DFT results

Be2ThGeN4 (space group I-42m) was studied in r2SCAN, where its magnetization M equals 0.00 μB per atom.
Cu3Ga3Al (space group P3m1) was studied in r2SCAN, where its magnetization M equals 0.00 μB per atom.
Within r2SCAN+rVV10, La4GaTe3 (space group P2/c) is found to have a magnetization M of 0.00 μB per atom.
Be2GeSiN4 (space group Pmn21) was studied in r2SCAN, where its magnetization M equals 0.00 μB per atom.
Within r2SCAN+rVV10, Cd6InSb4I3 (space group Fm-3m) is found to have a magnetization M of 0.00 μB per atom.
Within HSE06+D3, tungsten(IV) sulfide (space group R3m) is found to have a magnetization M of 0.00 μB per atom.
Within r2SCAN, ZnPt3O4 (space group P2/m) is found to have a magnetization M of 0.00 μB per atom.
Cu3Be (space group P4/mmm) was studied in r2SCAN, where its magnetization M equals 0.00 μB per atom.
Within r2SCAN+rVV10, Ba3Dy2Ag2O5Te2 (space group Cmcm) (remark: 4f moments left out) is found to have a magnetization M of 0.00 μB per atom.
Li2HfAs2 (space group P-3m1) was studied in HSEsol, where its magnetization M equals 0.00 μB per atom.
Within r2SCAN+rVV10, InAsSe3 (space group Pnma) is found to have a magnetization M of 0.00 μB per atom.
Li3PbSb3Te7 (space group R3) was studied in r2SCAN, where its magnetization M equals 0.00 μB per atom.
Within r2SCAN, BaSr3In8Ge15 (space group R3) is found to have a magnetization M of 0.00 μB per atom.
Ta4O (space group P2/c) was studied in PBEsol, where its magnetization M equals 0.00 μB per atom.
Within HSE06+D3, zirconium(II) bromide (space group P63/mmc) is found to have a magnetization M of 0.00 μB per atom.
distorted-rutile niobium(IV) oxide (space group I41/a) was studied in r2SCAN, where its magnetization M equals 0.00 μB per atom.
Hg2TeF5 (space group Fmm2) was studied in r2SCAN+rVV10, where its magnetization M equals 0.00 μB per atom.
Within r2SCANh, Bi3NbO7 (space group C2221) is found to have a magnetization M of 0.00 μB per atom.
Within r2SCAN+rVV10, CuBe2GaTe4 (space group I-4) is found to have a magnetization M of 0.00 μB per atom.
Within r2SCAN, La6Cu7ScO14 (space group R-3) is found to have a magnetization M of 0.00 μB per atom.
rucklidgeite (PbBi2Te4) was studied in r2SCAN+rVV10, where its magnetization M equals 0.00 μB per atom.
Sb2OS2 (space group Pnma) was studied in r2SCAN+rVV10, where its magnetization M equals 0.00 μB per atom.
Ni5O8 (space group P2/m) was studied in r2SCAN+U, where its magnetization M equals 0.00 μB per atom.
Within r2SCAN+rVV10, BaCeP2 (space group Fd-3m) is found to have a magnetization M of 0.00 μB per atom.